## ordered In0.5Ga0.5Sb [P3m1, No. 156]
AM05 results
remark: doubtful: it includes the strain energy of another functional's geometry
E_f: -0.1 eV/atom

## Zr3InN [Pm-3m, No. 221]
PET-OMat-S (machine-learned potential) results
E_f: -0.9 eV/atom

## B4Al2N3P3 [C222, No. 21]
MACE-MPA-0 (machine-learned potential) results
remark: doubtful: it relaxed to a cell whose proportions differ from the given one's by over 8%
E_f: -0.3 eV/atom

## Li2CrOF5 [Cm, No. 8]
PBEsol results
E_f: -2.6 eV/atom

## ordered HgBr1.25Cl0.25I0.5 [Fmm2, No. 42]
PET-OMAD-S+D3(BJ) (machine-learned potential) results
E_f: -0.6 eV/atom

## WMn2 [Fd-3m, No. 227]
PBEsol results
E_f: -0.1 eV/atom

## Sr8PtAu [C2/m, No. 12]
r2SCAN results
E_f: -0.4 eV/atom

## Pb5SSe2Te2 [R3m]
PBEsol results
E_f: -0.5 eV/atom

## Ti5W [P-1, No. 2]
r2SCAN results
E_f: 0.0 eV/atom

## LaZr3N4 [Pm-3m, No. 221]
PBEsol results
E_f: -1.6 eV/atom

## Ti4AuSnC2 [P-6m2, No. 187]
r2SCAN results
E_f: -0.8 eV/atom

## ZrAgGe2 [P4/nmm, No. 129]
SevenNet-l3i5 (machine-learned potential) results
E_f: -0.4 eV/atom

## LaIr2In2 [I4/mmm, No. 139]
r2SCAN+SOC results
E_f: -0.4 eV/atom

## Cd3Ga3As3SeS2 [Cm, No. 8]
PBEsol results
E_f: -0.5 eV/atom

## CuZnHgBS4 [I-4]
LDA results
E_f: -0.6 eV/atom

## AlLaSn [P6_3/mmc, No. 194]
r2SCAN results
E_f: -0.7 eV/atom